formula; space group; functional; result; lab value
Al₃Co₆TaNi₂; Pmm2; MACE-MPA-0 (machine-learned potential); "GH 65.39 GPa; VRH Young's modulus 174.9 GPa; Γ-point frequency of the computational cell's topmost phonon branch 334.6 1/cm"; -
Zn₄Hg₂Cd₂P₄BrCl₃; Fmm2; PET-OMAD-S (machine-learned potential); "GH 14.43 GPa; VRH Young's modulus 38.33 GPa; Γ-point frequency of the computational cell's topmost phonon branch 386.1 1/cm; enthalpy of mixing ΔH_mix from the Pmm2 end members CdHgZn₂P₂Br₂ and CdHgZn₂P₂Cl₂ -0.682 meV/atom; ν_VRH 0.328; longitudinal sound velocity vl (polycrystalline) 3.344 km/s"; -
Al₂In₂PAs₃; Pmm2; PET-OMat-S (machine-learned potential); "GH 32.51 GPa; VRH Young's modulus 82.57 GPa; ν_VRH 0.270; Vickers hardness predicted by an empirical model 4.909 GPa; longitudinal sound velocity vl (polycrystalline) 4.855 km/s; polycrystalline transverse sound velocity 2.725 km/s"; -
Ni₄Pt; C2/m; EAM (force field); "GH 72.24 GPa; VRH Young's modulus 193.2 GPa"; -
W₁₂TiZr; Cmmm; MACE-MPA-0 (machine-learned potential); "GH 114.3 GPa; VRH Young's modulus 303.4 GPa; Γ-point frequency of the computational cell's topmost phonon branch 244.1 1/cm; enthalpy of mixing ΔH_mix from the Fmmm end members TiW₆ and ZrW₆ -2.210 meV/atom; ν_VRH 0.327; longitudinal sound velocity vl (polycrystalline) 5.120 km/s"; -
Cd₃Zn₂MgO₆; Cm; SevenNet-0 (machine-learned potential); "GH 28.20 GPa; VRH Young's modulus 77.76 GPa; Γ-point frequency of the computational cell's topmost phonon branch 507.1 1/cm; enthalpy of mixing ΔH_mix from the Cm end members MgZn₅O₆ and MgCd₅O₆ 13.77 meV/atom; ν_VRH 0.379; longitudinal sound velocity vl (polycrystalline) 5.074 km/s"; -
InAl₃N₂As₂; P3m1; MACE-MPA-0 (machine-learned potential); "GH 29.33 GPa; VRH Young's modulus 79.40 GPa; single-crystal elastic constant C11 120.9 GPa; single-crystal elastic constant C12 74.27 GPa; single-crystal elastic constant C13 65.66 GPa; single-crystal elastic constant C33 165.5 GPa"; -
Nb₂TiCN₂; I4mm; MACE-MPA-0 (machine-learned potential); "GH 141.5 GPa; VRH Young's modulus 364.7 GPa; single-crystal elastic constant C11 504.0 GPa; single-crystal elastic constant C12 277.6 GPa; single-crystal elastic constant C13 149.0 GPa; single-crystal elastic constant C33 461.4 GPa"; -
La₄As₃N; Pm-3m; MACE-MPA-0 (machine-learned potential); "GH 45.34 GPa; VRH Young's modulus 111.4 GPa; Γ-point frequency of the computational cell's topmost phonon branch 169.6 1/cm; ν_VRH 0.229; longitudinal sound velocity vl (polycrystalline) 4.617 km/s; polycrystalline transverse sound velocity 2.739 km/s"; -
Hf₃CN₂; P-3m1; PET-OMAD-S (machine-learned potential); "GH 164.8 GPa; VRH Young's modulus 405.8 GPa; single-crystal elastic constant C11 462.6 GPa; single-crystal elastic constant C12 134.1 GPa; single-crystal elastic constant C13 161.9 GPa; single-crystal elastic constant C33 424.9 GPa"; -
Co₃Ta₃Ge₂Si; P-62m; SevenNet-l3i5 (machine-learned potential); "GH 67.81 GPa; VRH Young's modulus 183.2 GPa; single-crystal elastic constant C11 268.3 GPa; single-crystal elastic constant C12 149.5 GPa; single-crystal elastic constant C13 181.1 GPa; single-crystal elastic constant C33 297.5 GPa"; -
Ga2AlP2As; P3m1; DFT (LDA); "GH 49.50 GPa; VRH Young's modulus 124.2 GPa; single-crystal elastic constant C11 159.1 GPa; single-crystal elastic constant C12 50.96 GPa"; -
SnCdBa₄As₄; Cm; PET-MAD-S 1.6 (machine-learned potential); "GH 18.46 GPa; VRH Young's modulus 46.95 GPa; Γ-point frequency of the computational cell's topmost phonon branch 189.9 1/cm; ν_VRH 0.272; longitudinal sound velocity vl (polycrystalline) 3.312 km/s; polycrystalline transverse sound velocity 1.854 km/s"; -
ZnCd₃Se₄; Pmm2; PET-OMat-S+D3(BJ) (machine-learned potential); "GH 16.64 GPa; VRH Young's modulus 45.12 GPa"; -
Tl2TiF6; P-3m1; SevenNet-0 (machine-learned potential); "GH 6.92 GPa; VRH Young's modulus 19.00 GPa; single-crystal elastic constant C11 37.83 GPa; single-crystal elastic constant C12 26.84 GPa; single-crystal elastic constant C13 16.33 GPa; single-crystal elastic constant C33 32.44 GPa"; -
Sn; I4/mmm; r²SCAN+rVV10; "GH 19.65 GPa; VRH Young's modulus 50.88 GPa; single-crystal elastic constant C11 62.16 GPa; single-crystal elastic constant C12 31.05 GPa; single-crystal elastic constant C13 26.29 GPa; single-crystal elastic constant C33 81.79 GPa"; Sn (I41/amd): shear modulus = 19 GPa (single crystal), Young's modulus = 53.94 GPa (polycrystal, 298 K)
PdPt7Ge4Si4; Cm; MACE-MPA-0 (machine-learned potential); "GH 53.64 GPa; VRH Young's modulus 145.0 GPa; Γ-point frequency of the computational cell's topmost phonon branch 355.4 1/cm; enthalpy of mixing ΔH_mix from the Cm end members Pd₂GeSi and Pt₂GeSi -9.621 meV/atom"; -
AlGaInScS₆; Cm; PET-MAD-S 1.6 (machine-learned potential); "GH 19.85 GPa; VRH Young's modulus 50.03 GPa; Γ-point frequency of the computational cell's topmost phonon branch 457.2 1/cm"; -
NiRbKO₂; Cmcm; SevenNet-0+D3(BJ) (machine-learned potential); "GH 13.66 GPa; VRH Young's modulus 35.41 GPa; Γ-point frequency of the computational cell's topmost phonon branch 831.7 1/cm; enthalpy of mixing ΔH_mix from the I4/mmm end members Rb₂NiO₂ and K₂NiO₂ 5.280 meV/atom; ν_VRH 0.297; longitudinal sound velocity vl (polycrystalline) 3.735 km/s"; -
NbTaAsP; Imm2; PET-MAD-S 1.6 (machine-learned potential); "GH 98.70 GPa; VRH Young's modulus 247.3 GPa"; -
HgZn3Te2Se2; Cm; PET-MAD-S 1.6 (machine-learned potential); "GH 20.96 GPa; VRH Young's modulus 55.06 GPa; Γ-point frequency of the computational cell's topmost phonon branch 194.6 1/cm; enthalpy of mixing ΔH_mix from the Cm end members HgZn₃Se₄ and HgZn₃Te₄ 26.17 meV/atom; ν_VRH 0.314; longitudinal sound velocity vl (polycrystalline) 3.534 km/s"; -
ZnBeGe₂As₂P₂; C2; PET-MAD-S 1.6 (machine-learned potential); "GH 49.57 GPa; VRH Young's modulus 121.4 GPa; Γ-point frequency of the computational cell's topmost phonon branch 534.9 1/cm; enthalpy of mixing ΔH_mix from the I212121 end members ZnGeAsP and BeGeAsP 4.031 meV/atom; ν_VRH 0.225; longitudinal sound velocity vl (polycrystalline) 5.580 km/s"; -
In₃AlMg₄; R-3m; PET-MAD-S 1.6 (machine-learned potential); "GH 22.24 GPa; VRH Young's modulus 58.07 GPa; single-crystal elastic constant C11 71.73 GPa; single-crystal elastic constant C12 34.87 GPa; single-crystal elastic constant C13 36.90 GPa; single-crystal elastic constant C33 90.46 GPa"; -
BiAu₂Ag₂K₈Sb₃; Cm; PET-OMat-S+D3(BJ) (machine-learned potential); "GH 10.35 GPa; VRH Young's modulus 26.38 GPa; Γ-point frequency of the computational cell's topmost phonon branch 184.1 1/cm; enthalpy of mixing ΔH_mix from the C2/m end members K₄AgAuSb₂ and K₄AgAuBi₂ 0.819 meV/atom"; -